Simulation summary

Formula & Symmetry & Method & Volume per atom [Å³/atom] \\
\hline
RbLi2Bi3Te3S3 & C2/m & r2SCAN+rVV10 & 30.4 \\
orthorhombic Y$_5$AgCdBi & Fmmm, No. 69 & DFT-r2SCAN & 28.1 \\
monoclinic RbLiHfO$_3$ & C2/c, No. 15 & DFT-r2SCAN & 15.0 \\
tetragonal Bi$_2$ZrO$_4$Se & P4/mmm, No. 123 & DFT-r2SCAN & 15.5 \\
tetragonal Ag$_2$CdGeS$_4$ & I$\bar{4}$, No. 82 & r2SCAN+rVV10 & 22.7 \\
triclinic Mg$_{13}$Mn$_{17}$O$_{48}$ & P$\bar{1}$, No. 2 & r2SCAN+U & 10.6 \\
triclinic Cs$_4$Cd$_6$S$_9$ & P1, No. 1 & DFT-r2SCAN & 30.0 \\
BaIrGeO & P4/nmm & r2SCAN+rVV10 & 18.8 \\
Y2Mg2Si2Te & R-3m & r2SCAN+rVV10 & 24.7 \\
trigonal Y$_4$Cu$_{33}$ & P$\bar{3}$m1, No. 164 & DFT-r2SCAN & 13.4 \\
Be3Ga4Si3B2N12 & Pc & DFT-HSE06 & 8.7 \\
trigonal In$_2$Al$_4$O$_9$ & P$\bar{3}$c1, No. 165 & DFT-r2SCAN & 9.8 \\